Formula & Space group & Method & Result \\
\hline
LaScSi & P4/nmm, tetragonal & r2SCAN & minimum scandium–silicon bond distance d_min 2.85 Å; minimum lanthanum–silicon bond distance d_min 3.27 Å \\
NaMnNpBr6 & P-31c & r2SCAN+U & minimum manganese–bromine bond distance d_min 2.71 Å; minimum neptunium–bromine bond distance d_min 2.91 Å; minimum sodium–bromine bond distance d_min 3.02 Å \\
Hf2Co12B7 & P-6 & r2SCAN & minimum cobalt–boron bond distance d_min 1.98 Å; minimum hafnium–boron bond distance d_min 2.56 Å \\
Mg2ScS3 & P-3m1, trigonal & r2SCAN & minimum magnesium–sulfur bond distance d_min 2.59 Å; minimum scandium–sulfur bond distance d_min 2.63 Å \\
Sc2InSn2 & P4/mbm, tetragonal & r2SCAN & nearest-neighbour Sn–Sn distance 2.85 Å; minimum scandium–tin bond distance d_min 2.95 Å; minimum indium–tin bond distance d_min 2.96 Å \\
CaSbS2Br & C2/m & r2SCAN+rVV10 & minimum antimony–sulfur bond distance d_min 2.48 Å; minimum calcium–sulfur bond distance d_min 2.77 Å; minimum calcium–bromine bond distance d_min 2.84 Å \\
Pu2TeF3 & C2/m & r2SCAN & minimum plutonium–fluorine bond distance d_min 2.38 Å; minimum plutonium–tellurium bond distance d_min 3.31 Å \\
Cs3CdPu2S6 & C2/m, monoclinic & r2SCAN+rVV10 & minimum plutonium–sulfur bond distance d_min 2.76 Å; minimum cadmium–sulfur bond distance d_min 2.77 Å; minimum cesium–sulfur bond distance d_min 3.46 Å \\
HfIr3Ga2 & P4/mmm, tetragonal & r2SCAN & minimum iridium–gallium bond distance d_min 2.61 Å; minimum hafnium–iridium bond distance d_min 2.85 Å \\
Y2Ni3Zn & P63/mmc, hexagonal & r2SCAN & minimum nickel–zinc bond distance d_min 2.53 Å; minimum yttrium–nickel bond distance d_min 2.92 Å \\
Sc6Mn2Ga & Immm & r2SCAN & nearest-neighbour Mn–Mn distance 2.45 Å; minimum scandium–manganese bond distance d_min 2.64 Å; minimum scandium–gallium bond distance d_min 2.91 Å \\
Cu2MnGe & P4/mmm, tetragonal & r2SCAN & nearest-neighbour Cu–Cu distance 2.61 Å; minimum manganese–germanium bond distance d_min 2.61 Å \\
Y3CoSi2 & Pnma & r2SCAN & minimum cobalt–silicon bond distance d_min 2.39 Å; minimum yttrium–cobalt bond distance d_min 2.79 Å; minimum yttrium–silicon bond distance d_min 2.92 Å \\
ZrTiCu2 & P4/mmm & r2SCAN & minimum titanium–copper bond distance d_min 2.61 Å; minimum zirconium–copper bond distance d_min 2.88 Å \\
LaGa & P212121, orthorhombic & r2SCAN & nearest-neighbour Ga–Ga distance 2.62 Å; minimum lanthanum–gallium bond distance d_min 3.11 Å \\
Rb(NH3)2I & C2/c, monoclinic & r2SCAN+rVV10 & minimum nitrogen–hydrogen bond distance d_min 1.02 Å; minimum hydrogen–iodine bond distance d_min 3.00 Å; minimum rubidium–nitrogen bond distance d_min 3.03 Å \\
FeRh2Pt & P4/mmm & r2SCAN & minimum iron–rhodium bond distance d_min 2.69 Å; minimum rhodium–platinum bond distance d_min 2.69 Å \\
BiMn2ScO6 & R3, rhombohedral & r2SCAN+U & minimum manganese–oxygen bond distance d_min 1.91 Å; minimum scandium–oxygen bond distance d_min 2.12 Å; minimum bismuth–oxygen bond distance d_min 2.35 Å \\
SrY2Ga6 & P6/mmm, hexagonal & r2SCAN & nearest-neighbour Ga–Ga distance 2.39 Å; minimum yttrium–gallium bond distance d_min 3.25 Å; minimum strontium–gallium bond distance d_min 3.27 Å \\
CsMn3O6 & C2, monoclinic & r2SCAN+U & minimum manganese–oxygen bond distance d_min 1.88 Å; minimum cesium–oxygen bond distance d_min 3.08 Å \\
CsNa2TiCl6 & P1 & r2SCAN+U+rVV10 & minimum titanium–chlorine bond distance d_min 2.44 Å; minimum sodium–chlorine bond distance d_min 2.71 Å; minimum cesium–chlorine bond distance d_min 3.27 Å \\
Ba3CaMg4 & P4/mmm & r2SCAN & nearest-neighbour Mg–Mg distance 3.45 Å; minimum calcium–magnesium bond distance d_min 3.48 Å; minimum barium–magnesium bond distance d_min 3.76 Å \\
Ba2Pt4ZnGa3 & P-4m2, tetragonal & r2SCAN & minimum platinum–gallium bond distance d_min 2.56 Å; minimum platinum–zinc bond distance d_min 2.60 Å; minimum barium–platinum bond distance d_min 3.42 Å \\
LaPd4Bi & F-43m & r2SCAN & nearest-neighbour Pd–Pd distance 2.74 Å; minimum lanthanum–palladium bond distance d_min 3.22 Å; minimum palladium–bismuth bond distance d_min 3.22 Å \\